When SiHCH3 adsorbed on Ru(0001) is calculated with rev-vdW-DF2 (remark: this method missed its lab check; a bond is so stretched that an adsorbate may be little more than its pieces), the formation energy taking CH4(g), SiH4(g) and H2(g) as reference states is -2.06 eV.
When aluminum-site lanthanum neighboring an oxygen monovacancy (La_Al–V_O) in corundum (aluminum(III) oxide) (charge 0, atom: Al with 5 O at 1.83 to 2.03 Å, 1.9 Å from the defect) is calculated with PBEsol ΔSCF on r²SCAN geometries (remark: such values missed their lab check, which had only other elements), the Al 2p core-level shift relative to the perfect crystal is -0.90 eV.
We ran HSE06 (relaxed in HSE06) on interstitial O in a non-crystalline In-Ga-Zn mixed oxide (In:Ga:Zn = 2:1:2 by moles of metal) (at a site where it rests at charge 0 as a peroxide ion, with O bonded to Zn at 2.10 Å, In at 2.20 Å, In at 2.21 Å, and O bonded to In at 2.28 Å, In at 2.41 Å, In at 2.51 Å) (remark: a learned potential made the glass; not checked against measurements, and a related check on crystals missed; one site in one model) and found that its Ec − ε(1−/0) is 0.53 eV, its Ec − ε(2−/1−) is 1.31 eV, its ε(2−/0) − Ev is 1.53 eV, its ε(1−/0) − Ev is 1.92 eV and its ε(2−/1−) − Ev is 1.14 eV.
We ran transition-state theory on optB88-vdW//r²SCAN+rVV10 on the reaction O-[C3H9Si]* + HfCp(OMe)3 → O-Hf(C5H5)(OMe)2* + [C3H9Si]OMe (HfCp(OMe)3 = (cyclopentadienyl)trimethoxohafnium) at a full inhibitor layer of (dimethylamino)trimethylsilane (bound by SiMe3(NMe2) + H* → SiC3H9* + C2H7N; 2.8 per nm²), less one molecule per cell, on amorphous SiO2 film surface with an areal OH density of 4.1/nm² (1.45 nm² cell, gas at 10 Pa) (remark: not checked against measurements; an unconfirmed saddle; one patch of a glass that a learned potential made; the slab has a lower form; with estimated vibrations) and found that its log10[k(250 °C)/s⁻¹] for the adsorbed precursor state reacting is -8.3.
When amidinate transfer from Al(Me-amd)Cl* to the Al/Ni-terminated NiAl(110) surface to give AlCl* and Me-amd* (Me-amd: N,N'-dimethylacetamidinate) is calculated with RPBE//rev-vdW-DF2 (remark: this method puts whole depositions too far uphill), the ΔE of reaction with adsorbates at infinite separation is 0.48 eV.
We ran LAK on r²SCAN geometries on a Zn atom (bonded to 4 O at 1.98 to 2.01 Å) in amorphous In-Zn oxide (In:Zn = 1:3) (defect-free, quenched sample 4) (remark: such values missed their lab check; a learned potential made the glass) and found that its ⁶⁷Zn NMR quadrupolar coupling parameter C_Q is 26.7 MHz.
We ran ωB97M(2)//PBE0-D3(BJ) on the gas-phase reaction GeH3(NEt2) → GeH3(NHEt) + C2H4 (remark: not checked against measurements) and found that its enthalpy of reaction at 298 K is 74.6 kJ/mol.
When SiH4 oxidative addition at Rh(Me-amd)(CO)2 forming RhH(Me-amd)(SiH3)(CO)2 in the gas phase (Me-amd: N,N'-dimethylacetamidinate) is calculated with transition-state theory with Eckart tunneling on PW6B95-D3(BJ)//ωB97X-D3(BJ) (remark: the same calculation in ωB97M-V missed its lab check on rates; may be far slower at low pressure), the log10 k at 100 °C (high-pressure limit, k in cm³ molecule⁻¹ s⁻¹) is -20.9, the log10 k at 200 °C (high-pressure limit, k in cm³ molecule⁻¹ s⁻¹) is -19.3, the log10 k at 300 °C (high-pressure limit, k in cm³ molecule⁻¹ s⁻¹) is -18.3 and the log10 k at 400 °C (high-pressure limit, k in cm³ molecule⁻¹ s⁻¹) is -17.6.
We ran DFT-r2SCAN on an O atom (bonded to 2 In and 2 Zn; 3.46 Å from the defect) at interstitial H (charge +1; as a hydroxyl; nearest metals Zn at 2.2 Å, Zn at 2.5 Å, Zn at 2.5 Å, In at 2.7 Å and Zn at 3.1 Å) in amorphous oxide with a metal composition of In:Ga:Zn = 1:1:2 (remark: such values missed their lab check; a learned potential made the glass) and found that its nuclear quadrupole coupling constant C_Q of ¹⁷O is 2.54 MHz and its ηQ is 0.69.
We ran DFT-r2SCAN on a Zn atom (neighbours O at 1.92, 1.99 and 2.00 Å; nearest metal Zn at 2.80 Å; 3.41 Å from the defect) at an O vacancy (charge +2; the missing O was bonded to 2 In, 1 Ga and 1 Zn; nearest metals In at 2.2 Å, Ga at 2.3 Å, In at 2.3 Å, Zn at 2.9 Å and Zn at 3.4 Å) in amorphous oxide with a metal composition of In:Ga:Zn = 2:1:3 (remark: such values missed their lab check; a learned potential made the glass; includes a lasting rearrangement of the glass) and found that its ⁶⁷Zn NMR quadrupolar coupling parameter C_Q is 33.5 MHz and its ηQ is 0.24.
When Ti on Hf's site in monoclinic HfO2 (P21/c) (net spin 0 μB at charge 0 and 1 μB at charge -1) is calculated with DFT-HSE06 (remark: the host also self-traps holes; such energies were too low in their lab check), the Eem^vert (h⁺ capture, initial q = -1) is 2.73 eV and the optical ionization energy (vertical) for hole detrapping from charge 0 is 4.78 eV.
When an isolated Cl⁰–Ta⁰ atom pair (lowest electronic state found, the interaction energy over the bare nuclei's repulsion) is calculated with scalar-relativistic r²SCAN (remark: not checked against measurements; lacks spin-orbit coupling, which matters here), the screening function at an interatomic distance of 1 Å is 0.00727, the screening function at an interatomic distance of 1.1 Å is 0.00515, the screening function at an interatomic distance of 1.2 Å is 0.00358, the screening function at an interatomic distance of 1.3 Å is 0.00241, the screening function at an interatomic distance of 1.4 Å is 0.00156 and the screening function at an interatomic distance of 1.5 Å is 0.000925.
When missing N atom near the interface of a Si4O5N2 film on Si(001) (0.4 Å into the amorphous Si4O5N2 from interface 1, at a site bonded to 3 Si) is calculated with DFT-HSE06 (remark: one site in one model; the defect moves or rebonds away from this site; this method missed its lab check), the U_eff (q = 0) is 0.24 eV.
We ran r²SCAN-D4//PBE0-D3(BJ) on the gas-phase reaction Rh(tfac)3 + H2 → RhH(tfac)2 + Htfac (tfac: trifluoroacetylacetonato) (remark: not checked against measurements; oxidative addition wasn't searched) and found that its single-step enthalpy barrier at 298 K from separated reactants is 152.0 kJ/mol.
When HfCl4 on O-terminated TiN(111), with a full O layer occupying the next N layer's sites (coverage 1.08 per nm², intact) is calculated with r²SCAN+rVV10 (remark: an idealized termination; at best metastable, as a reacted form is lower in r2SCAN+rVV10), the Q_Bader(adsorbate), net is 0.02 e and the Δφ upon adsorption is 0.07 eV.
When a Ga atom (bonded to 4 O at 1.79 to 1.88 Å) in amorphous oxide with a metal composition of In:Ga:Zn = 2:2:1 (defect-free, quenched sample 5) is calculated with HSE06 on r²SCAN geometries (remark: such values missed their lab check; a learned potential made the glass; the sign means little, as η is near 1), the nuclear quadrupole coupling constant C_Q of ⁷¹Ga is -18.4 MHz.
When the reaction P-O + NH3 → P-NH2 + H-O of one molecule with one P-O bond in P-doped silica glass (PSG, atomic P/Si = 1/8, Si32P4O74 supercell) (at one 1.58 Å bond picked for a low transition state, with the attacked P bonded to 4 O, and the leaving O to 2 P at an angle of 132° to the bond) is calculated with r²SCAN+rVV10 (remark: barely checked against measurements; the glass is a bond-switching model; probably about 0.2 eV too low, to judge by coupled cluster on molecules), the TS energy (relative to the isolated molecule and bare glass) is 1.25 eV.
We ran DFT-r2SCAN on antipolar orthorhombic Pbca HfO2 with a lead cation fraction of 6.25% and a compensating oxygen-vacancy concentration of 3.12% of O sites (stress-free, one quasi-random Hf30Pb2O62 cell) (remark: not checked against measurements) and found that its minimum pseudocubic lattice parameter is 4.995 Å, its intermediate pseudocubic lattice constant is 5.105 Å and its longest edge of the pseudocubic cell is 5.258 Å.
We ran r²SCAN+rVV10 on the reaction SiH2Cl* + H* → SiH2* + HCl(g) (elimination from an adsorbed fragment; the group's Cl leaves with the other site's H, and its Si atom bonds to that site) at two neighbouring rebonded atoms at a step's foot (Si-SiH2Cl and Si-H) on otherwise H-covered Si(001)-2×1 with rebonded SB steps (4.73 nm² cell) (remark: not checked against measurements) and found that its E_rxn to fully separated products is 2.09 eV, its reaction energy, final state = products on the surface before desorption is 1.88 eV and its desorption energy of the gaseous product is 0.21 eV.
We ran HSE06 on r²SCAN geometries (VASP) on the P vacancy at the intrinsic stacking fault on (111) in indium monophosphide (F-43m) (charge +1) (remark: not checked against measurements; the reference site may not be converged; a lower structure may be missing; uncertain by about 0.005 eV from the potential step across the fault) and found that its dopant segregation energy at the site closest to the fault plane, taken from the side of the polar fault with the lower dopant energy, negative values meaning segregation is favored is -0.099 eV.
When the reaction H* + H* → H2(g) (recombinative desorption) at neighbouring atoms of two dimers in one row (Si-H and Si-H) on H-covered Si(001)-2×1 doped with a single Sn atom at the first atom's dimer-partner site (2.36 nm² cell) is calculated with transition-state theory on r²SCAN+rVV10 (remark: this method missed its lab check on barriers), the log10 of k in 1/s for the activated step at a temperature of 400 °C is -3.2, the log10 of k in 1/s for the activated step at a temperature of 600 °C is 0.8, the log10 of k in 1/s for the activated step at a temperature of 800 °C is 3.3 and the log10 of k in 1/s for the activated step at a temperature of 1000 °C is 5.0.
When the first transition state in the aqueous cleavage of the Si-O bond of Si(OSi(OH)3)2F-OSi(OH)3 (a cluster model of SiO2) by F⁻ (3 further explicit waters, etchant at 1 mol/L, associative path; at this point: Si-F forms) is calculated with B3LYP-D4/C-PCM, the Si–O distance to the leaving group is 1.639 Å, the magnitude of the imaginary frequency ν‡ is 157 cm-1, the length of the forming Si–F bond is 2.080 Å and the bond angle between the attacking and departing groups is 85 °.
When an oxygen divacancy (V_O–V_O) in β-gallium sesquioxide (in its lowest form at each charge) is calculated with DFT-r2SCAN (remark: not checked against measurements), the Ω_rel for q = +2 with EF at the valence-band maximum is -0.6 Å^3, the defect relaxation volume in charge state +2 at EF = E_CBM is 13.8 Å^3, the linear strain dependence of the formation energy under in-plane biaxial tension on (001), defect charge +2, Fermi level pinned at the valence band edge is 89 meV/% and the ∂E_form/∂ε for [100] uniaxial loading with free lateral relaxation, tensile strain positive, charge +2, Fermi energy at the VBM is -10 meV/%.
We ran ωB97M-V/SMD//B3LYP-D4 with no outer waters on the aqueous conversion of [In(C4H3O4)(OH)(H2O)4]⁺ (octahedral, singlet, ligand bound by 1 carboxyl O, protonated at carboxyl O) to [In(C4H3O4)(OH)(H2O)3]⁺ (octahedral, singlet, ligand bound by 2 carboxyl O, protonated at carboxyl O) (balanced by liquid water; ligand, in any protonation state: maleate) (remark: not checked against measurements) and found that its standard Gibbs free energy change at 25 °C is -0.8 kJ/mol.
When the reaction Si-Si + H2O → Si-OH + H-Si of one molecule with one Si-Si bond in hydrogenated amorphous silicon (a-Si:H) containing 10% hydrogen (H12Si108 supercell) (at one 2.45 Å bond picked for a low transition state, with the attacked Si bonded to 1 H and 3 Si, and the leaving Si to 4 Si at angles of 109°, 119° and 122° to the bond, in the product) is calculated with r²SCAN+rVV10 (remark: a learned potential made the glass), the net atomic charge on the attacked Si (Bader) is 1.49 e, the partial charge (Bader) on the leaving Si is 0.61 e, the partial charge (Bader) on the molecule's O is -1.45 e and the net atomic charge of the transferred H from Bader analysis is -0.64 e.
We ran r²SCAN-D4//ωB97X-D3(BJ) on the H-loss channel forming SnBr⁻ in DEA to gaseous SnHBr (remark: not checked against measurements) and found that its thermochemical reaction threshold ΔE(0 K) is 0.94 eV.
We ran DFT-PBEsol on interstitial beryllium (Be_i) in α-germanium (in the lowest form on its migration path) (remark: the same calculation in r2SCAN missed its lab check) and found that its Ω_rel for q = +2 with EF at the valence-band maximum is 12.8 Å^3 and its defect relaxation volume in charge state +2 at EF = E_CBM is 27.0 Å^3.
We ran RPBE on rescaled PBEsol geometries on a free-standing [2-1-10] nanowire (d = 1.27 nm) of cobalt metal (P6_3/mmc) (30 atoms per repeat, 300 K, current along the wire) (remark: not checked against measurements; the k-mesh may miscount a channel) and found that its ballistic Landauer conductance at μ − EF = -0.2 eV is 18.0 G₀, its ballistic Landauer conductance at μ − EF = -0.1 eV is 20.2 G₀, its ballistic Landauer conductance at μ − EF = +0.1 eV is 21.8 G₀ and its ballistic Landauer conductance at μ − EF = +0.2 eV is 22.4 G₀.
We ran HSE06-D3//r²SCAN+rVV10 on SiF4 adsorbed at the a-Si3N4 surface with 4.3 nm⁻² NH2 and 4.3 nm⁻² NH (coverage 0.86 per nm², reacted: split into SiF3 (on N) and F (on Si), 1 Si-F bond opened) (remark: not checked against measurements; one small patch, and a learned potential made the glass; the surface is metastable, as it has a lower form; other products may be lower) and found that its reaction energy for chemisorption from the gas, with reaction at the surface (negative = exothermic) is -1.21 eV.
When Rh_5/θ-TaN(0001) with 1 ML NH occupying the next N sites (unreacted with the surface) is calculated with RPBE (remark: the same calculation in r2SCAN+rVV10 missed its lab check; a lower flat form between the capping groups may have been missed; an idealized termination), the energy of the heaped or upright form less the flat-lying form is -1.46 eV.
We ran harmonic transition-state theory on optB88-vdW//rev-vdW-DF2 on the reaction AlH(iPr-amd)* → AlH* + iPr-amd* on Al/Co-terminated CoAl(110) (iPr-amd: N,N'-diisopropylacetamidinate) (remark: the same calculation in rev-vdW-DF2 missed its lab check on barriers; a much lower path may exist; DFT didn't follow the whole path) and found that its log10 of the forward rate constant in s⁻¹ at 200 °C is -15.7, its log10 of the forward rate constant in s⁻¹ at 300 °C is -11.2, its log10 of the forward rate constant in s⁻¹ at 400 °C is -8.0 and its common logarithm of the rate constant of the back reaction in s⁻¹ per site, at 300 °C and unit coverages is 1.5.
When Ti2Ag (I4/mmm) (r2SCAN structure) is calculated with DFT-r2SCAN, the average Fermi velocity is 4.68 ×10⁵ m/s.